Relaxed structures from a DFT study of an ordered monolayer of the aminosilane C10H16F9NSi (O-H* + R-SiMe2(NMe2) → O-SiMe2R* + HNMe2, R = 1H,1H,2H,2H-perfluorohexyl) on α-quartz SiO2(0001) with 9.7 geminal silanols per nm²

They can include metastable forms, forms that only their symmetry keeps from distorting, and reference structures, such as a clean host or a free molecule. Many lattices were held, and may come from another functional. Learned potentials proposed many of the starting structures, and made any amorphous part.

A slab (16 C, 18 F, 30 H, 36 O and 17 Si atoms), relaxed in rev-vdW-DF2 with the first 24 atoms held:
117
Lattice="-8.2789 -1.5933 0 5.5193 -6.3731 0 0 0 42" pbc="T T F"
H -2.756 -7.263 1.009
O -2.461 -6.338 1
H 0.924 -4.077 1.009
O 1.218 -3.152 1
H -3.676 -2.483 1.009
O -3.381 -1.558 1
H -0.725 -6.367 1.192
H -5.324 -4.774 1.192
H -1.645 -1.588 1.192
O 0.182 -6.099 1.441
O -4.417 -4.506 1.441
O -0.738 -1.32 1.441
Si 1.347 -6.998 2.098
Si -3.253 -5.405 2.098
Si 0.427 -2.218 2.098
O 2.318 -5.86 2.697
O -2.282 -4.266 2.697
O -6.881 -2.673 2.697
O -3.629 -6.429 3.291
O 0.051 -3.242 3.291
O -4.549 -1.649 3.291
Si 3.385 -5.634 3.89
Si -1.215 -4.04 3.89
Si -5.814 -2.447 3.89
O -0.733 -5.465 4.508
O -5.334 -3.881 4.49
O -1.596 -0.666 4.498
O 2.649 -4.819 5.098
O -1.891 -3.188 5.112
O -6.506 -1.639 5.119
Si -1.053 -6.508 5.718
Si 2.602 -3.315 5.707
Si -1.909 -1.683 5.732
O -2.551 -6.315 6.326
O 1.15 -3.045 6.382
O -3.376 -1.379 6.362
O 0.037 -6.298 6.909
O -4.582 -4.715 6.892
O -0.812 -1.451 6.923
Si 1.386 -6.93 7.549
Si -3.253 -5.416 7.489
Si 0.468 -2.192 7.598
O -2.234 -4.239 7.945
O 2.317 -5.748 8.181
O -6.751 -2.736 8.26
O -3.616 -6.325 8.8
O 0.021 -3.163 8.825
O -4.44 -1.592 8.772
Si -1.245 -4.093 9.236
Si 3.43 -5.642 9.376
Si -5.627 -2.489 9.414
O -0.578 -5.493 9.688
O -1.445 -0.68 9.833
H -1.035 -6.284 10.039
O -4.856 -3.814 10.002
H -1.924 -1.526 10.015
H -5.257 -4.689 10.236
H -3.09 -3.521 10.369
O -2.12 -3.306 10.405
O 2.81 -4.832 10.682
O -6.252 -1.648 10.672
H -3.189 -6.621 11.641
H 1.071 -2.591 11.614
H -0.487 -1.792 11.632
H 0.165 -6.024 11.876
H 0.031 -4.28 12.029
C 0.459 -1.87 12.173
Si -6.911 -1.844 12.204
H -2.94 -1.288 12.249
Si 2.379 -5.166 12.296
C 0.529 -5.162 12.439
C -2.458 -6.721 12.455
H -1.876 -5.79 12.503
H -5.607 -4.434 12.797
C 2.972 -6.839 12.87
H -1.46 -0.55 12.887
H 0.264 -2.286 13.174
H -4.156 -5.229 13.311
C 3.032 -3.732 13.327
H -3.004 -6.822 13.401
H -4.887 -1.054 13.366
H 0.227 -5.272 13.494
C -5.624 -1.828 13.593
H -5.056 -2.768 13.659
H -2.899 -0.62 13.902
C 2.506 -3.666 14.777
H -1.34 -6.94 14.904
H 1.609 -4.285 14.944
C -6.277 -1.503 14.948
H 2.223 -2.638 15.035
H -6.98 -2.288 15.273
F 3.867 -5.428 15.648
F 1.089 -6.601 15.724
F -3.569 -4.979 15.665
C 3.529 -4.093 15.81
C -5.25 -1.3 16.05
F -4.416 -2.388 16.182
C 3.006 -3.893 17.275
C -0.386 -7.358 17.432
F -0.865 -6.073 17.351
F -5.886 -4.266 17.353
F 2.047 -4.837 17.507
F -6.971 -1.828 17.596
F -3.478 -6.715 18.213
F -3.38 -4.499 18.327
C -4.208 -5.578 18.407
F -3.708 -0.847 18.418
C -5.007 -1.121 18.716
F -5.076 -2.404 19.17
F 0.229 -5.275 19.643
C 0.063 -6.587 19.909
C 3.496 -4.056 19.87
F 2.419 -3.255 20.024
F -1.242 -6.817 20.188
F 3.14 -5.324 20.169
F -3.824 -5.258 20.738
F 0.8 -6.902 20.997

A slab (16 C, 18 F, 30 H, 36 O and 17 Si atoms), relaxed in rev-vdW-DF2 with the first 24 atoms held:
117
Lattice="-8.2789 -1.5933 0 5.5193 -6.3731 0 0 0 42" pbc="T T F"
H -2.756 -7.263 1.009
O -2.461 -6.338 1
H 0.924 -4.077 1.009
O 1.218 -3.152 1
H -3.676 -2.483 1.009
O -3.381 -1.558 1
H -0.725 -6.367 1.192
H -5.324 -4.774 1.192
H -1.645 -1.588 1.192
O 0.182 -6.099 1.441
O -4.417 -4.506 1.441
O -0.738 -1.32 1.441
Si 1.347 -6.998 2.098
Si -3.253 -5.405 2.098
Si 0.427 -2.218 2.098
O 2.318 -5.86 2.697
O -2.282 -4.266 2.697
O -6.881 -2.673 2.697
O -3.629 -6.429 3.291
O 0.051 -3.242 3.291
O -4.549 -1.649 3.291
Si 3.385 -5.634 3.89
Si -1.215 -4.04 3.89
Si -5.814 -2.447 3.89
O -0.722 -5.46 4.509
O -5.335 -3.885 4.482
O -1.613 -0.671 4.503
O 2.651 -4.824 5.1
O -1.912 -3.189 5.104
O -6.481 -1.634 5.129
Si -1.031 -6.5 5.725
Si 2.603 -3.318 5.699
Si -1.928 -1.689 5.738
O -2.537 -6.317 6.316
O 1.145 -3.063 6.363
O -3.375 -1.372 6.41
O 0.056 -6.264 6.918
O -4.578 -4.72 6.881
O -0.818 -1.47 6.914
Si -3.243 -5.412 7.47
Si 1.39 -6.906 7.59
Si 0.464 -2.211 7.577
O -2.221 -4.232 7.913
O -6.756 -2.736 8.202
O 2.332 -5.746 8.254
O -3.583 -6.314 8.791
O 0.039 -3.193 8.808
O -4.493 -1.544 8.817
Si -1.255 -4.086 9.221
Si 3.505 -5.657 9.402
Si -5.682 -2.482 9.397
O -0.649 -5.494 9.736
O -1.352 -0.707 9.79
O -4.862 -3.805 9.937
H -1.845 -1.542 9.991
H -1.171 -6.246 10.082
H -5.242 -4.657 10.255
H -3.119 -3.46 10.28
O -2.145 -3.262 10.352
O -6.406 -1.731 10.664
O 2.967 -4.889 10.775
H -0.243 -2.068 11.479
H 1.25 -2.989 11.594
H 0.337 -6.373 11.697
C 0.642 -2.227 12.103
H -2.668 -1.532 12.092
H 0.089 -4.69 12.183
Si 2.497 -5.432 12.316
Si -6.643 -2.253 12.254
C 0.659 -5.599 12.4
H -2.944 -6.997 12.59
H -4.347 -3.218 12.55
H -1.204 -0.735 12.649
C -2.289 -0.724 12.73
H 0.319 -2.641 13.072
C -5.011 -2.538 13.106
C -2.053 -7.271 13.173
H -1.451 -6.355 13.195
H -4.498 -1.584 13.23
H 0.417 -5.928 13.421
H 2.553 -3.225 13.379
C 2.976 -4.195 13.659
H -4.217 -5.631 13.756
H -2.551 -0.983 13.771
H -5.157 -2.943 14.116
C -2.457 -7.676 14.612
H 4.766 -5.852 14.797
H 0.415 -0.789 14.809
H 1.279 -4.774 14.933
C 2.368 -4.617 15.01
H 2.789 -5.564 15.383
F -1.745 -5.58 15.511
F -0.318 -7.268 15.6
C -1.665 -6.952 15.683
F 1.918 -2.396 15.703
C 2.554 -3.569 16.089
F -4.4 -4.836 16.265
C -2.159 -7.293 17.13
F 4.755 -5.575 17.152
F 0.578 -3.782 17.368
F -7.393 -2.232 17.378
C 1.932 -3.99 17.463
F 2.14 -5.331 17.643
F -0.209 -6.409 18.154
F -2.047 -5.169 18.195
C -1.566 -6.439 18.291
F -5.483 -3.566 18.451
C 2.477 -3.265 18.74
F -4.669 -5.494 19.153
C -1.867 -6.98 19.742
F 0.403 -2.509 19.715
F -3.084 -7.563 19.818
C 1.489 -3.273 19.951
F -6.453 -1.511 20.106
F 1.088 -4.541 20.21
F -1.824 -5.949 20.615
F 2.127 -2.79 21.04

A slab (16 C, 18 F, 30 H, 36 O and 17 Si atoms), relaxed in rev-vdW-DF2 with the first 24 atoms held:
117
Lattice="-8.2789 -1.5933 0 5.5193 -6.3731 0 0 0 42" pbc="T T F"
H -2.756 -7.263 1.009
O -2.461 -6.338 1
H 0.924 -4.077 1.009
O 1.218 -3.152 1
H -3.676 -2.483 1.009
O -3.381 -1.558 1
H -0.725 -6.367 1.192
H -5.324 -4.774 1.192
H -1.645 -1.588 1.192
O 0.182 -6.099 1.441
O -4.417 -4.506 1.441
O -0.738 -1.32 1.441
Si 1.347 -6.998 2.098
Si -3.253 -5.405 2.098
Si 0.427 -2.218 2.098
O 2.318 -5.86 2.697
O -2.282 -4.266 2.697
O -6.881 -2.673 2.697
O -3.629 -6.429 3.291
O 0.051 -3.242 3.291
O -4.549 -1.649 3.291
Si 3.385 -5.634 3.89
Si -1.215 -4.04 3.89
Si -5.814 -2.447 3.89
O -0.738 -5.477 4.482
O -5.324 -3.86 4.527
O -1.603 -0.678 4.485
O 2.686 -4.791 5.111
O -1.882 -3.225 5.125
O -6.547 -1.632 5.098
Si -1.083 -6.502 5.699
Si -1.937 -1.71 5.697
Si 2.658 -3.294 5.76
O -3.455 -1.481 6.23
O -2.538 -6.252 6.368
O 1.214 -3.011 6.467
O 0.015 -6.301 6.882
O -4.494 -4.667 6.922
O -0.877 -1.49 6.915
Si 1.37 -6.993 7.419
Si -3.216 -5.411 7.593
Si 0.44 -2.14 7.616
O 2.382 -5.826 7.912
O -2.154 -4.363 8.24
O -6.888 -2.555 8.236
O -4.444 -1.598 8.688
O -3.636 -6.407 8.816
O 0.022 -3.086 8.88
Si 3.328 -5.669 9.229
Si -5.665 -2.469 9.327
Si -1.116 -4.094 9.467
O -5.051 -3.901 9.728
O -1.613 -0.708 9.8
O -0.216 -5.365 9.987
H -5.524 -4.727 10.007
H -2.201 -1.459 10.014
H -0.525 -6.275 10.24
H 1.476 -5.001 10.305
O 2.457 -4.816 10.35
O -1.909 -3.435 10.733
O -6.111 -1.584 10.657
H 0.173 -2.217 11.187
H 4.634 -5.78 11.566
H -2.418 -6.11 11.719
H -4.167 -5.083 12.024
H -4.815 -3.462 12.117
H 1.603 -2.812 12.088
C 0.797 -2.066 12.079
Si -6.912 -1.894 12.115
H -3.299 -1.01 12.114
C -2.784 -7.048 12.158
Si -2.395 -3.331 12.339
C -4.066 -4.127 12.545
H -1.605 -0.967 12.625
C -2.548 -1.507 12.752
H 0.17 -2.244 12.96
H -3.129 -6.833 13.182
H -0.186 -4.237 13.304
H -1.599 -5.244 13.613
H -4.295 -4.283 13.612
C -1.249 -4.203 13.582
H -4.87 -2.001 13.552
C -5.869 -1.573 13.658
H -0.212 -6.866 13.826
H -2.871 -1.369 13.797
H 1.393 -1.647 14.662
C -6.561 -2.21 14.878
C -1.45 -3.587 14.985
H -2.493 -3.281 15.137
H -0.831 -2.687 15.138
H -7.447 -1.638 15.188
F -4.606 -3.23 15.74
F -1.828 -5.753 15.877
F 0.216 -4.883 16.082
C -1.122 -4.568 16.094
C -5.619 -2.328 16.064
F -5.008 -1.138 16.345
F 1.582 -2.582 16.969
C -6.319 -2.91 17.33
F -2.694 -3.417 17.444
C -1.514 -4.094 17.536
F -7.452 -2.17 17.567
F -0.577 -3.217 17.997
F -2.802 -5.93 18.353
F -0.588 -6.053 18.497
C -1.668 -5.221 18.601
F -4.87 -4.229 18.677
C -5.506 -3.022 18.673
F -4.583 -2.024 18.761
C -6.348 -2.976 19.99
F 0.954 -2.312 19.958
C -1.73 -4.705 20.089
F -2.389 -3.526 20.171
F -6.9 -1.764 20.198
F -0.485 -4.542 20.581
F -2.378 -5.609 20.853
F -5.522 -3.25 21.027

A slab (16 C, 18 F, 34 H, 48 O and 22 Si atoms), relaxed in rev-vdW-DF2 with the first 32 atoms held:
138
Lattice="1.8398 -9.5597 0 8.2789 1.5933 0 0 0 42" pbc="T T F"
H 1.844 -8.857 1.009
O 2.138 -7.931 1
H 5.523 -5.67 1.009
O 5.818 -4.745 1
H 0.924 -4.077 1.009
O 1.219 -3.152 1
H 4.603 -0.89 1.009
O 4.898 0.035 1
H 3.874 -7.961 1.192
H 7.554 -4.774 1.192
H 2.955 -3.181 1.192
H 6.634 0.006 1.192
O 4.781 -7.693 1.441
O 8.461 -4.506 1.441
O 3.861 -2.913 1.441
O 7.541 0.274 1.441
Si 5.946 -8.591 2.098
Si 1.347 -6.998 2.098
Si 5.026 -3.811 2.098
Si 0.427 -2.218 2.098
O 6.917 -7.453 2.697
O 2.318 -5.86 2.697
O 5.997 -2.673 2.697
O 1.398 -1.08 2.697
O 9.25 -6.429 3.291
O 4.65 -4.835 3.291
O 8.33 -1.649 3.291
O 3.73 -0.056 3.291
Si 7.984 -7.227 3.89
Si 3.385 -5.634 3.89
Si 7.064 -2.447 3.89
Si 2.465 -0.854 3.89
O 3.88 -7.056 4.5
O 7.534 -3.876 4.511
O 2.959 -2.276 4.505
O 6.643 0.902 4.468
O 7.278 -6.428 5.111
O 2.676 -4.802 5.105
O 6.385 -1.605 5.124
O 1.783 -0.036 5.119
Si 3.56 -8.089 5.718
Si 7.204 -4.926 5.713
Si 2.654 -3.303 5.734
Si 6.346 -0.09 5.723
O 2.056 -7.89 6.307
O 5.711 -4.752 6.327
O 1.202 -3.036 6.422
O 4.9 0.196 6.415
O 4.643 -7.857 6.915
O 8.293 -4.726 6.908
O 3.779 -3.1 6.898
O 7.477 0.188 6.866
Si 9.63 -5.432 7.491
Si 5.059 -3.87 7.533
Si 5.988 -8.488 7.575
Si 0.49 -2.1 7.554
O 2.385 -5.879 7.991
O 6.197 -2.837 8.054
O 6.939 -7.313 8.178
O 1.534 -1.007 8.156
O 9.291 -6.35 8.795
O 4.629 -4.795 8.808
O 8.276 -1.378 8.836
O 3.782 0.129 8.851
Si 3.32 -5.633 9.301
Si 7.094 -2.375 9.331
Si 7.978 -7.098 9.429
Si 2.609 -0.863 9.383
O 3.424 -2.231 9.777
O 3.905 -6.957 10.04
H 2.966 -3.079 10.048
O 7.965 -3.539 10.079
H 6.245 0.216 10.149
H 3.41 -7.78 10.228
H 7.653 -4.484 10.197
H 5.115 -1.823 10.234
O 6.655 1.116 10.161
H 1.466 -4.791 10.293
O 2.454 -4.658 10.331
O 6.072 -1.564 10.344
O 7.345 -6.047 10.529
O 1.891 -0.247 10.713
H 5.016 -4.683 11.214
H 8.264 -0.549 11.209
H 5.442 -8.042 11.92
Si 6.836 -6.031 12.162
C 5.416 -4.781 12.234
C 8.667 -0.596 12.231
H 7.135 -8.456 12.258
H 0.859 -3.183 12.34
Si 1.704 -0.831 12.305
H 3.603 -2.441 12.376
C 6.316 -7.776 12.533
H 5.821 -3.787 12.496
H 2.461 -8.185 12.655
H 8.887 -4.704 12.674
H 6.631 -1.091 12.847
H 4.141 -0.813 12.845
C 3.316 -1.535 12.928
H 3.894 -6.163 12.999
H 3.383 -4.475 12.985
C 8.242 -5.411 13.223
C 4.247 -5.135 13.17
C 7.476 -0.471 13.191
H 7.118 0.569 13.239
C 3.01 -8.897 13.29
H 6.082 -7.928 13.596
H 8.87 -6.228 13.602
H 3.888 -8.379 13.7
H 3.208 -1.803 13.991
H 2.373 -9.161 14.146
H 7.84 -4.876 14.098
C 4.605 -5.001 14.634
F 7.973 -2.294 14.627
C 7.804 -0.923 14.598
F 5.166 -3.767 14.889
F 5.557 -5.948 15.002
F 0.719 -1.962 15.038
F 2.676 -6.276 15.191
F 5.502 -0.988 15.163
F 2.581 -4.071 15.43
C 3.386 -5.17 15.589
C 6.705 -0.527 15.632
F 6.646 0.848 15.659
C 3.717 -5.339 17.107
F 6.973 -2.395 17.097
C 6.885 -1.033 17.096
F 4.161 -6.613 17.318
F 4.701 -4.464 17.467
F 1.422 -5.799 17.644
F 8.041 -0.511 17.602
F 4.553 -1.18 17.687
C 2.501 -5.095 18.06
F 2.181 -3.785 18.108
C 5.733 -0.651 18.084
F 5.601 0.69 18.184
F 2.83 -5.502 19.307
F 6.035 -1.148 19.305

A slab (16 C, 18 F, 34 H, 48 O and 22 Si atoms), relaxed in rev-vdW-DF2 with the first 32 atoms held:
138
Lattice="-1.8398 9.5597 0 -9.1988 3.1866 0 0 0 42" pbc="T T F"
H -4.596 2.296 1.009
O -4.301 3.221 1
H -9.195 3.89 1.009
O -8.9 4.815 1
H -5.516 7.076 1.009
O -5.221 8.001 1
H -10.115 8.669 1.009
O -9.82 9.595 1
H -2.565 3.192 1.192
H -7.164 4.786 1.192
H -3.485 7.972 1.192
H -8.084 9.565 1.192
O -1.658 3.46 1.441
O -6.257 5.053 1.441
O -2.578 8.24 1.441
O -7.177 9.833 1.441
Si -0.493 2.562 2.098
Si -5.092 4.155 2.098
Si -1.413 7.341 2.098
Si -6.012 8.935 2.098
O -4.122 5.293 2.697
O -8.721 6.887 2.697
O -5.041 10.073 2.697
O -9.641 11.666 2.697
O -0.869 1.538 3.291
O -5.468 3.131 3.291
O -1.789 6.317 3.291
O -6.388 7.911 3.291
Si -2.135 0.739 3.89
Si -6.734 2.333 3.89
Si -3.054 5.519 3.89
Si -7.654 7.112 3.89
O -2.546 4.106 4.52
O -7.188 5.675 4.472
O -3.514 8.865 4.484
O -8.07 10.468 4.507
O -2.83 1.579 5.113
O -7.399 3.159 5.121
O -3.735 6.343 5.122
O -8.376 7.921 5.102
Si -7.438 4.666 5.722
Si -3.802 7.85 5.724
Si -8.426 9.424 5.707
Si -2.833 3.077 5.752
O -9.915 9.681 6.311
O -8.898 4.818 6.423
O -5.284 8.021 6.378
O -4.261 3.382 6.472
O -6.289 5 6.824
O -1.697 3.245 6.912
O -2.673 8.159 6.863
O -7.36 9.562 6.93
Si -6.024 8.881 7.547
Si -10.52 10.668 7.461
Si -4.993 4.358 7.557
Si -9.628 5.682 7.593
O -9.37 11.734 7.899
O -5.01 10.048 8.034
O -3.986 5.51 8.131
O -8.56 6.728 8.202
O -0.901 1.539 8.845
O -1.728 6.682 8.815
O -5.493 3.55 8.871
O -6.382 7.977 8.867
Si -6.735 2.575 9.285
Si -2.304 0.853 9.361
Si -2.929 5.724 9.361
Si -7.744 7.314 9.484
O -2.126 4.385 9.84
H -8.564 3.761 9.852
H -2.592 3.52 10.058
H -9.646 8.273 10.106
O -7.773 10.951 10.073
O -3.143 1.993 10.213
H -3.91 8.215 10.207
O -8.681 8.5 10.152
H -8.187 10.047 10.199
H -4.125 1.832 10.265
O -7.815 3.29 10.274
O -3.739 9.179 10.315
O -7.408 6.226 10.631
O -3.629 6.467 10.64
H -1.157 2.503 11.7
H -0.424 0.893 11.912
H -9.855 9.822 11.892
H -10.58 11.442 11.935
H -6.413 3.978 12.195
Si -7.923 5.911 12.21
C -0.413 1.931 12.272
Si -3.122 6.506 12.283
C -1.418 7.254 12.39
H -5.303 7.573 12.433
H -3.899 4.118 12.508
H -2.134 4.284 12.596
C -3.085 4.743 12.906
H -7.267 8.256 12.928
H -4.038 8.704 12.862
C -6.653 4.739 12.953
H -9.016 7.998 13.004
C -4.395 7.677 13.052
H -5.726 5.29 13.164
C -8.042 7.518 13.182
H -0.763 1.925 13.321
H -10.325 10.52 13.45
H -7.991 3.363 13.996
H -3.129 4.7 14.004
F -5.488 2.351 14.092
C -7.168 4.056 14.229
H -7.979 7.315 14.265
C -4.82 7.542 14.521
H -5.236 6.547 14.737
H -5.607 8.278 14.758
C -6.08 3.272 14.938
H -7.556 4.783 14.964
F -3.06 8.966 15.273
F -5.08 4.132 15.366
F -2.742 6.77 15.409
C -3.705 7.764 15.514
F -9.497 11.292 15.799
F -7.306 9.971 16.133
C -6.591 2.501 16.188
C -7.415 11.105 16.894
F -4.348 2.134 16.979
C -4.223 7.785 16.987
F -7.034 3.434 17.091
F -5.098 6.739 17.148
F -4.915 8.954 17.154
F -2.16 8.588 17.863
F -2.638 6.426 18.124
C -3.156 7.688 18.116
F -9.061 10.113 18.328
C -7.826 10.664 18.338
F -6.95 9.741 18.792
F -5.975 2.153 19.188
C -3.682 7.988 19.559
F -4.005 9.291 19.698
F -4.766 7.233 19.847
F -2.701 7.694 20.444

A slab (16 C, 18 F, 34 H, 48 O and 22 Si atoms), relaxed in rev-vdW-DF2 with the first 32 atoms held:
138
Lattice="1.8398 -9.5597 0 8.2789 1.5933 0 0 0 42" pbc="T T F"
H 1.844 -8.857 1.009
O 2.138 -7.931 1
H 5.523 -5.67 1.009
O 5.818 -4.745 1
H 0.924 -4.077 1.009
O 1.219 -3.152 1
H 4.603 -0.89 1.009
O 4.898 0.035 1
H 3.874 -7.961 1.192
H 7.554 -4.774 1.192
H 2.955 -3.181 1.192
H 6.634 0.006 1.192
O 4.781 -7.693 1.441
O 8.461 -4.506 1.441
O 3.861 -2.913 1.441
O 7.541 0.274 1.441
Si 5.946 -8.591 2.098
Si 1.347 -6.998 2.098
Si 5.026 -3.811 2.098
Si 0.427 -2.218 2.098
O 6.917 -7.453 2.697
O 2.318 -5.86 2.697
O 5.997 -2.673 2.697
O 1.398 -1.08 2.697
O 9.25 -6.429 3.291
O 4.65 -4.835 3.291
O 8.33 -1.649 3.291
O 3.73 -0.056 3.291
Si 7.984 -7.227 3.89
Si 3.385 -5.634 3.89
Si 7.064 -2.447 3.89
Si 2.465 -0.854 3.89
O 3.875 -7.069 4.463
O 7.557 -3.87 4.501
O 2.94 -2.282 4.507
O 6.637 0.911 4.507
O 7.301 -6.408 5.117
O 2.687 -4.829 5.115
O 6.357 -1.619 5.105
O 1.783 -0.014 5.122
Si 3.584 -8.058 5.72
Si 7.242 -4.903 5.721
Si 2.623 -3.325 5.719
Si 6.331 -0.12 5.732
O 5.744 -4.707 6.325
O 1.134 -3.139 6.342
O 2.141 -7.781 6.421
O 4.872 0.132 6.411
O 4.723 -7.772 6.851
O 8.333 -4.667 6.91
O 3.72 -3.116 6.905
O 7.452 0.085 6.899
Si 6.019 -8.465 7.533
Si 5.049 -3.827 7.506
Si 0.472 -2.247 7.535
Si 1.394 -6.893 7.575
O 6.106 -2.697 8
O 1.587 -1.175 8.035
O 7.094 -7.381 8.089
O 2.357 -5.721 8.162
O 4.686 -4.73 8.814
O 8.342 -1.57 8.824
O 3.69 0.264 8.844
O 9.301 -6.227 8.862
Si 7.04 -2.425 9.309
Si 2.503 -0.74 9.31
Si 8.12 -7.231 9.355
Si 3.37 -5.493 9.43
O 7.102 0.984 9.803
O 3.374 -1.941 9.998
O 7.626 -3.743 10.058
H 3.028 -2.872 10.107
H 6.655 0.125 10.062
H 3.51 -7.731 10.188
O 3.89 -6.818 10.189
H 7.128 -4.572 10.218
H 0.54 -0.198 10.25
H 5.168 -1.603 10.267
O 6.151 -1.453 10.322
O 1.5 0.043 10.362
O 2.685 -4.442 10.502
O 7.314 -6.621 10.637
H 1.054 -2.306 11.758
H 4.66 0.197 11.881
H 8.288 -2.107 12.027
H 5.088 -8.335 12.103
Si 2.439 -4.282 12.177
Si 7.248 -7.06 12.27
H 4.826 -3.501 12.331
H 9.766 -7.051 12.428
C 0.915 -3.196 12.397
C 6.096 -8.54 12.497
H 1.321 -6.43 12.492
H 3.089 -6.625 12.631
H 7.244 0.871 12.566
H 3.674 -2.217 12.727
H 7.174 -4.639 12.793
C 8.936 -7.634 12.852
C 2.24 -5.98 12.9
C 3.883 -3.292 12.858
H 5.57 -5.403 12.957
C 6.644 -5.537 13.147
H 9.021 -7.558 13.949
H 4.059 -3.484 13.929
C 0.711 -2.71 13.855
F 6.713 -1.839 13.865
H 0.419 -1.65 13.882
F 3.654 -9.084 14.017
H 2.152 -5.959 13.996
H 4.203 -0.569 14.028
C 4.19 0.531 13.968
H 6.781 -5.598 14.238
H 1.625 -2.79 14.468
F 4.649 -7.192 14.625
F 8.257 -3.236 14.646
C 7.911 -1.899 14.565
H 5.048 0.875 14.568
C 4.769 -8.572 14.663
F 7.296 -0.068 15.939
C 7.619 -1.404 16.011
C 4.666 -8.99 16.162
F 5.279 -1.843 16.161
F 2.641 -0.791 16.212
F 2.358 -8.341 16.274
F 6.659 -3.48 16.741
F 8.77 -1.531 16.744
F 5.855 -8.695 16.777
C 6.467 -2.129 16.778
C 3.528 -8.301 16.985
F 3.866 -6.997 17.201
C 6.314 -1.729 18.283
F 0.855 -0.608 18.26
C 3.243 -8.941 18.384
F 6.235 -0.387 18.426
F 5.176 -2.283 18.761
F 7.355 -2.188 19.01
F 4.384 -9.042 19.103
F 2.375 -8.149 19.053

A slab (16 C, 18 F, 38 H, 60 O and 27 Si atoms), relaxed in rev-vdW-DF2 with the first 40 atoms held:
159
Lattice="6.4392 -11.153 0 8.2789 1.5933 0 0 0 42" pbc="T T F"
H 6.443 -10.45 1.009
O 6.738 -9.525 1
H 10.122 -7.263 1.009
O 10.417 -6.338 1
H 5.523 -5.67 1.009
O 5.818 -4.745 1
H 9.203 -2.483 1.009
O 9.497 -1.558 1
H 4.603 -0.89 1.009
O 4.898 0.035 1
H 8.474 -9.554 1.192
H 12.153 -6.367 1.192
H 7.554 -4.774 1.192
H 2.955 -3.181 1.192
H 6.634 0.006 1.192
O 9.381 -9.286 1.441
O 4.781 -7.693 1.441
O 8.461 -4.506 1.441
O 3.861 -2.913 1.441
O 7.541 0.274 1.441
Si 10.546 -10.185 2.098
Si 5.946 -8.591 2.098
Si 9.626 -5.405 2.098
Si 5.026 -3.812 2.098
Si 8.706 -0.625 2.098
O 11.517 -9.046 2.697
O 6.917 -7.453 2.697
O 10.597 -4.266 2.697
O 5.997 -2.673 2.697
O 1.398 -1.08 2.697
O 5.57 -9.615 3.291
O 9.25 -6.429 3.291
O 4.65 -4.835 3.291
O 8.33 -1.649 3.291
O 3.73 -0.056 3.291
Si 12.584 -8.82 3.89
Si 7.984 -7.227 3.89
Si 3.385 -5.634 3.89
Si 7.064 -2.447 3.89
Si 2.465 -0.854 3.89
O 8.476 -8.645 4.509
O 12.144 -5.479 4.464
O 7.532 -3.883 4.489
O 2.973 -2.266 4.519
O 6.631 0.903 4.497
O 11.915 -7.995 5.125
O 7.271 -6.399 5.112
O 11.002 -3.218 5.123
O 6.373 -1.639 5.117
O 1.745 -0.022 5.097
Si 8.155 -9.678 5.728
Si 11.864 -6.483 5.713
Si 7.23 -4.893 5.73
Si 2.668 -3.308 5.737
Si 6.317 -0.133 5.714
O 9.442 -1.523 6.326
O 4.825 0.055 6.332
O 6.7 -9.416 6.407
O 10.389 -6.284 6.373
O 5.796 -4.629 6.455
O 9.271 -9.477 6.897
O 4.713 -7.771 6.851
O 8.369 -4.658 6.868
O 3.753 -3.079 6.938
O 7.42 0.073 6.898
Si 10.59 -10.195 7.507
Si 6.007 -8.465 7.542
Si 9.692 -5.339 7.502
Si 8.755 -0.631 7.501
Si 5.06 -3.762 7.632
O 11.684 -9.087 7.972
O 10.733 -4.2 7.994
O 1.554 -1.12 8
O 7.085 -7.391 8.118
O 6.065 -2.64 8.257
O 5.522 -9.32 8.835
O 9.291 -6.18 8.842
O 8.38 -1.539 8.801
O 3.768 0.07 8.82
O 4.637 -4.681 8.91
Si 12.597 -8.724 9.27
Si 2.467 -0.789 9.318
Si 8.097 -7.148 9.381
Si 3.346 -5.575 9.353
Si 7.123 -2.344 9.461
O 7.023 1.186 9.89
O 8.888 -8.458 9.957
O 12.236 -5.32 10.016
H 8.461 -9.358 10.102
H 6.64 0.287 10.056
H 11.786 -6.185 10.172
O 7.823 -3.643 10.177
O 3.035 -2.034 10.165
H 0.565 0.09 10.162
O 1.542 0.246 10.233
H 10.645 -8.198 10.286
H 7.431 -4.545 10.293
H 2.665 -2.95 10.254
O 11.613 -7.97 10.357
H 9.733 -3.305 10.378
O 10.697 -3.085 10.397
O 7.3 -6.382 10.594
O 6.448 -1.368 10.591
H 5.448 -8.866 11.494
H 8.657 0.103 11.872
H 7.082 -9.406 12.02
H 5.32 -4.906 12.037
H 12.051 -9.802 12.132
Si 6.818 -6.9 12.146
H 4.3 0.135 12.086
C 6.273 -8.683 12.194
Si 6.473 -1.017 12.253
C 5.276 0.384 12.533
H 4.461 -6.36 12.562
C 5.403 -5.803 12.668
H 8.885 -1.433 12.722
C 8.251 -0.528 12.68
H 9.163 -7.319 12.777
H 9.122 -4.776 12.828
H 6.624 -3.353 13.062
H 4.926 -2.79 13.054
H 5.879 -8.863 13.212
C 8.331 -6.78 13.267
C 5.967 -2.494 13.256
F 1.946 -0.092 13.269
H 5.109 0.507 13.615
H 5.487 -5.476 13.717
C 8.778 -5.377 13.688
C 8.334 0.239 14.008
H 7.68 1.126 13.989
F 11.035 -6.017 14.102
H 8.081 -7.366 14.17
H 7.952 -4.828 14.168
F 10.878 -3.318 14.205
H 6.039 -2.248 14.33
C 1.461 -0.866 14.308
F 2.328 -1.932 14.448
C 9.922 -5.437 14.685
H 8.018 -0.385 14.861
F 9.619 -9.531 14.987
C 10.346 -4.042 15.241
F 7.065 -10.13 15.478
C 1.542 0.004 15.601
F 9.214 -3.389 15.674
F 9.583 -6.222 15.772
F 4.471 -3.771 15.837
C 9.359 -10.49 15.925
F 3.909 -0.283 15.872
F 4.137 -6.461 16.119
C 11.361 -4.054 16.43
F 1.171 -0.776 16.666
C 3.68 -4.257 16.822
F 2.703 -3.362 17.084
C 9.464 -9.8 17.324
F 10.658 -9.166 17.4
F 8.48 -8.888 17.489
F 10.737 -4.543 17.54
F 4.436 -4.41 17.934
F 2.958 0.446 18.322
